We ran r2SCAN+rVV10//rev-vdW-DF2 on the reaction Al(CH3)* + H* → Al* + CH4* on Al-terminated γ-TiAl(110) (remark: this method puts whole depositions too far uphill; the slab's lower magnetic state isn't used) and found that its reaction energy with each species adsorbed separately is 1.15 eV.
We ran r2SCAN on polar Pca2₁ Hf₀.₅Zr₀.₅O₂ containing Be on 6.25% of cation sites together with compensating O-site vacancies on 3.12% of O sites (no applied stress, random alloy modelled by one Hf₁₅Zr₁₅Be₂O₆₂ SQS, single-domain, axis convention: 1 the longest axis, 3 parallel to P on the fluorite-referenced branch) (remark: not checked against measurements) and found that its elastic modulus C44 is 73 GPa, its elastic modulus C55 is 63 GPa and its elastic modulus C66 is 90 GPa.
We ran scalar-relativistic r2SCAN on an isolated neutral Ni–In atom pair (for the lowest state found, signed by the polarity of the indium end) and found that its dipole moment at a separation of 0.3 Å is 1.39 D, its dipole moment at a separation of 0.35 Å is 0.97 D, its dipole moment at a separation of 0.4 Å is 1.65 D, its dipole moment at a separation of 0.45 Å is 1.43 D, its dipole moment at a separation of 0.5 Å is -0.87 D and its dipole moment at a separation of 0.6 Å is -0.23 D.
We ran scalar-relativistic MP2 on an isolated neutral Pd–Hg atom pair (lowest-lying state found, measured from the free-atom dissociation limit) (remark: not checked against measurements) and found that its interatomic potential at 1.5 Å is 34.69 eV, its interatomic potential at 1.6 Å is 22.07 eV, its interatomic potential at 1.8 Å is 8.123 eV, its interatomic potential at 2 Å is 2.253 eV, its interatomic potential at 2.2 Å is -0.006 eV and its interatomic potential at 2.4 Å is -0.714 eV.
We ran harmonic transition-state theory on r2SCAN+rVV10//rev-vdW-DF2 on the loss of one I atom from adsorbed SiClI₂ to the Ni/Si-terminated NiSi(111) surface, leaving SiClI* and I* (remark: the same calculation in rev-vdW-DF2 missed its lab check on barriers; the surface itself rearranges; a bond is so stretched that an adsorbate may be little more than its pieces) and found that its log₁₀(k_−1/s⁻¹), reverse step, per site with θ = 1 for each reacting adsorbate, T = 300 °C is 2.9.
We ran r2SCAN on an O atom (bonded to 1 In and 2 Ga at 1.92 to 2.11 Å) in amorphous In-Ga oxide (In:Ga = 3:1) (defect-free, quenched sample 1) (remark: such values missed their lab check; a learned potential made the glass) and found that its ¹⁷O QCC (C_Q) is 3.99 MHz and its quadrupole asymmetry parameter η is 0.74.
When an isolated neutral Zr–Cd atom pair (lowest-lying state found, measured from the free-atom dissociation limit) is calculated with scalar-relativistic Hartree-Fock (remark: not checked against measurements), the interatomic potential at 1.3 Å is 64.40 eV, the interatomic potential at 1.4 Å is 44.70 eV, the interatomic potential at 1.5 Å is 31.56 eV, the interatomic potential at 1.6 Å is 22.46 eV, the interatomic potential at 1.8 Å is 11.56 eV and the interatomic potential at 2 Å is 6.008 eV.
When interstitial Ni in wurtzite GaN in P63mc (charge +2, spin 1, about C3v symmetry, nucleus: N with 4 Ga at 2.01 to 2.06 Å and 1 Ni at 2.08 Å, 2.08 Å from the atom with the most spin, mean of 3 alike) is calculated with HSE06, the net p-electron spin within the atom's projector augmented-wave sphere is 0.039 electrons.
When the gas-phase reaction Ru(tmm)(CO)2 + Si(CH3)(OSiH3)3 → Ru(Si(OSiH3)3)(CH3)(tmm)(CO)2 (second reactant: a molecular model of a methyl; surface modeled: a low-k organosilicate; tmm: trimethylenemethane) is calculated with ωB97X-D3(BJ) (remark: the pair has a much lower bound form, so the molecule may stay on the site instead), the ΔS of reaction at 1 bar and 298 K is -208.9 J/(mol K) and the ΔZPE_rxn is 7.8 kJ mol⁻¹.
We ran r2SCAN on an In atom (bonded to 6 O; 3.79 Å from the defect) at an O vacancy holding one H (charge -1; as H on metal; the missing O was bonded to 1 In, 1 Ga and 1 Zn; nearest metals Ga at 1.4 Å, In at 1.8 Å, Zn at 2.2 Å, In at 3.2 Å and Zn at 3.3 Å) in non-crystalline In–Ga–Zn oxide with [In]:[Ga]:[Zn] = 4:2:3 (remark: such values missed their lab check, which had only other elements; a learned potential made the glass; it may ionize in a larger cell; metals trap two of the electrons, and in HSE06 such forms are almost never as stable as charge +1) and found that its ¹¹⁵In quadrupolar coupling constant C_Q is 230 MHz and its quadrupole asymmetry parameter η is 0.51.
When one F atom replacing one O atom in amorphous In-Ga-Zn oxide (In:Ga:Zn atomic ratio 2:3:1) (O site with bond lengths of 1.94, 2.06 Å (O–Ga) and 2.23, 2.37 Å (O–In) before defect formation, εF at the CBM, μ = ½E(F₂) and ½E(O₂)) is calculated with DD-PBE0 (remark: a learned potential made the glass; not checked against measurements; one site in one model), the formation energy of the defect in the +1 charge state is -0.44 eV and the formation energy of the defect in the -1 charge state is 0.41 eV.
We ran r2SCAN ΔSCF on r2SCAN+rVV10 geometries on a surface Al atom (bonded to 6 O; 5.5 Å below the adsorbate-free surface's top heavy atom) beside reacted XeF2 (split into Xe (with no bond to the surface) and 2 × F (on Al)) on amorphous Al₂O₃ surface at a coverage of 7.2 F atoms per nm² (adsorbed at a surface density of 0.90 × 10¹⁴ per cm²) (remark: its lab check passed, but had no case like this; one small patch, and a learned potential made the glass; the surface is metastable, as it has a lower form; other products may be lower) and found that its XPS chemical shift of Al 2p3/2 from the substrate component is -0.29 eV, its ΔBE_initial(Al 2p3/2) vs. substrate peak is -0.14 eV and its relaxation contribution to the Al 2p3/2 chemical shift with respect to the substrate peak is -0.15 eV.
We ran rev-vdW-DF2 on the reaction Ru(C2H5)Cp(CO)2* → Ru(CH3CH)Cp(CO)2* + H* on Ru(0001) precovered with 1.3 (Cp) per nm² (periodic surface cell of 1.59 square nanometres) and found that its stretched C-H bond length in the TS geometry (bond breaking) is 1.46 Å, its TS imaginary mode frequency with a frozen slab (absolute value) is 740 cm-1, its transition-state net Bader charge of the adsorbate is -1.04 e and its zero-point energy correction to the forward activation energy is -0.16 eV.
We ran B3LYP-D4/C-PCM on the second intermediate that forms as HF cleaves the Si–N bond of an aqueous Si(NH₂)₃-NHSiF₃ cluster representing silicon nitride (3 further explicit waters, etchant at 1 mol/L, associative path; at this point: adduct) and found that its Si–N_LG distance (LG: leaving group) is 1.743 Å, its silicon–fluorine distance in the new bond is 1.724 Å and its angle between the newly formed bond and the leaving-group bond is 89 deg.
We ran HSE06 on r2SCAN geometries on an O atom (bonded to 1 Ga and 3 Zn; 3.33 Å from the defect) at an O vacancy holding one H (charge -1; as H on metal; the missing O was bonded to 4 Zn; nearest metals Zn at 1.5 Å, Zn at 1.7 Å, In at 2.1 Å, Zn at 2.7 Å and Zn at 3.3 Å) in non-crystalline In–Ga–Zn oxide with [In]:[Ga]:[Zn] = 1:1:4 (remark: such values missed their lab check; a learned potential made the glass; it may ionize in a larger cell; metals trap two of the electrons, and in HSE06 such forms are almost never as stable as charge +1) and found that its ¹⁷O QCC (C_Q) is 2.97 MHz.
We ran r2SCAN+rVV10//rev-vdW-DF2 on the reaction Al(CH3CH(CH2)CH3)3* → Al(CH3CH(CH2)CH3)2* + CH3CH(CH2)CH3* on Al/Ni-terminated NiAl(110) precovered with 3.0 (Cp) per nm² (periodic surface cell of 1.64 square nanometres) (remark: the same calculation in rev-vdW-DF2 missed its lab check on clean surfaces' barriers; it may split as it lands; the barrier may be too high, as the path starts above the reactants' lowest state; the saddle has no imaginary mode on a rigid slab) and found that its activation energy from the adsorbed reactant is 1.83 eV.